## MgAl2GeN4 [Pmn21], (010) surface plane
r²SCAN results
ionization energy: 4.9 eV

## Y2Fe12Co5 [R-3m], (0001) surface
r²SCAN results
surface energy: 2.2 J/m2

## Li12ZnNb14O42 [P1]
r²SCAN results
static dielectric constant: 36

## AgTi3Se6 [R-3]
r²SCAN results
density: 5.40 g/cm³
energy above competing phases: 21 meV/atom
cohesive energy: 4.36 eV/atom
states at Fermi level: 0.45 per eV per atom

## stannite CuZn2GaSe4 [I-42m]
an independent-particle absorption spectrum (r2SCAN+rVV10, shifted to HSE06's gap) results
theoretical height of the onset of absorption above the band gap: 0.07 eV
birefringence at 589 nm: 0.066
refractive index at 589 nm: 2.93

## Eu2SbI [R-3m]
r²SCAN results
shear modulus: 17 GPa
Young's modulus: 42 GPa

## CdGe2O5 [P-1]
HSE06, on the structure from r2SCAN+rVV10 results
electronic permittivity in HSE06: 3.70

## Ag2CrO2 [P-3m1]
HSE results
net magnetic moment: 0.6 μB/atom